## a free-standing (001) film of 6 cation layers cut from tetragonal (P42/nmc) Hf0.5Zr0.5O2, indexed on a 3.6 × 3.6 × 5.2 Å cell, Hf and Zr in alternate planes, with 1 × (O replaced by NH) on each face per 26 Å² cell
r2SCAN on r2SCAN+rVV10 geometries results
remark: not checked against measurements
γ_surf (mean of both faces, relative to the crystal and free NH3 and H2O at 0 K): 2.10 J m⁻²
relative energy ΔE with the bulk m-phase (P21/c) and isolated NH3 and H2O at 0 K as reference states: 672.9 meV per cation
E(parent bulk) − E(monoclinic P21/c bulk): 113.7 meV per cation
E_sub per O replaced by NH (referenced to the clean slab, NH3 consumed, H2O formed, negative if favored): 1.072 eV

## a free-standing (101) film of 8 cation layers cut from polar orthorhombic (Pca21) HfO2, polar axis c, with 1 H2O taken up on each face and 1 × (H⁺ taken off on the positive face and H⁺ added on the negative face) per 36 Å² cell
PBEsol on r2SCAN+rVV10 geometries results
remark: not checked against measurements
γ_surf (mean of both faces, relative to the crystal and free H2O at 0 K): 0.86 J m⁻²
energy above the monoclinic bulk (space group P21/c), with H2O referenced to the free molecule at 0 K: 304.9 meV per cation
E(parent bulk) − E(monoclinic P21/c bulk): 60.0 meV per cation
H2O adsorption energy per cell relative to the bare film (negative = favorable): -5.031 eV

## free-standing (001) slab of tetragonal (P42/nmc) ZrO2 with 6 cation layers, indexed with a = 3.6 Å, b = 3.6 Å, c = 5.2 Å, clean slab biaxially strained by -3%
HSE06 on r2SCAN+rVV10 geometries results
remark: not checked against measurements
γ_surf (mean of both faces, relative to the equally strained crystal): 1.20 J m⁻²
energy relative to the unstrained bulk monoclinic (P21/c) phase: 500.0 meV per cation
relative energy of the identically strained bulk counterpart (unstrained monoclinic P21/c bulk taken as zero): 197.4 meV per cation
magnitude of the vacuum-level offset between the two faces: 0.00 eV